## YTiBr6 (space group Fm-3m)
DFT-LDA results
calculated band gap: 0.00 eV

## Pd6Pt (space group C2/m, monoclinic), on the lattice of Rh6Pt
MS1 results
calculated band gap: 0.00 eV